formula	symmetry	case	theory	remark	E_vac − E_VBM [eV]
ScYCSe (112̄0)	R3m, #160	7.1 Å thick layer	r²SCAN	-	3.95
CsIBr₂ (112̄0)	R3̄m, #166	6.4 Å thick layer	r²SCAN	-	6.44
VAgBaTe₃ (001)	P2₁/m, #11	9.5 Å thick layer	HISS	-	5.47
Na2TlPS4	I-42m	(100) surface, 14.1 Å film	HSE06	-	6.30
Ca₃N₂ (112̄0)	P3̄m1, #164	9.6 Å thick layer	HSEsol	-	3.27
NiAs-type MgTe	P63/mmc	(11-20) surface, 8.4 Å film	HSE12s	-	6.33
Li₆S₂Se (101)	I4/mmm, #139	15.8 Å thick layer	LDA	-	5.24
Bi₂SrO₆ (112̄0)	P3̄1m, #162	11.2 Å thick layer	PBEsol	-	6.97
AuAgCs₂Cl₆ (100)	I4/mmm, #139	3.6 Å thick layer	PBEsol	-	6.21
4H-CdBr₂	-	two-dimensional (2D) nanosheet, number of layers: 2	LDA	-	7.40
In₂Cs₂As₂S	-	film, in (110) orientation,, about 12 Å thick, orientation given in the ordered crystal's axes, with rubidium in place of the outermost cesium	HSE06	-	3.93
SnGeS₂Se₂	Cm, #8	two-dimensional (2D) nanosheet, number of layers: 4	HSE06+D3	doubtful	5.71
HgCd₄S₄Te (010)	Cm, #8	4.2 Å thick layer	HISS	-	6.56
MgCaS₂	-	film, in (001) orientation,, slab thickness of about 8 Å, surface indexed in the ordered cell	HSE06	-	5.76
LiRbO (010)	Pnma, #62	8.7 Å thick layer	r²SCAN	-	2.79
MgCaGe (100)	Pnma, #62	11.1 Å thick layer	MS-PBEl	-	1.96
FeTlBr₃ (010)	Pnma, #62	7.6 Å thick layer	PBEsol	-	4.72
HfSHBr	R3m, #160	two-dimensional (2D) nanosheet, number of layers: 2	LDA	doubtful	6.79
ZnBa₃N₂O (110)	P4/mmm, #123	11.5 Å thick layer	r²SCAN	-	2.35
BiBaLi (112̄0)	P6₃/mmc, #194	9.9 Å thick layer	r²SCAN	-	3.22
Ga₄InSb₅ (100)	I4̄, #82	14.7 Å thick layer	r²SCAN	-	4.86
Al2CO	I-42d	(110) surface, 9.4 Å film	r²SCAN	-	5.13
PtSbAs (001)	P2₁3, #198	12.4 Å thick layer	r²SCAN	-	4.96
PdNiF6	R-3	(11-20) surface, 9.8 Å film	PBEsol+U	-	7.83
Sc₂O₂ClBr	-	two-dimensional (2D) nanosheet	BLYP	doubtful	7.19
GaYF₆ (001)	Fm3̄m, #225	12.2 Å thick layer	PBEsol	-	8.55
K2YO6I	Fm-3m	(110) surface, 11.6 Å film	HSE12	-	6.86
SnMgN₂ (110)	I4̄2d, #122	8.5 Å thick layer	PBEsol	-	5.18
Sc₂SiSe (112̄0)	R3̄m, #166	3.8 Å thick layer	r²SCAN	-	4.48
LiC₂HO₂ (010)	P1̄, #2	9.4 Å thick layer	vdW-DF-C09	-	6.21
BaAsF (010)	C2/m, #12	8.9 Å thick layer	vdW-DF3-opt1	-	2.68
B₂PSb (112̄0)	R3m, #160	6.9 Å thick layer	sX-LDA	-	5.57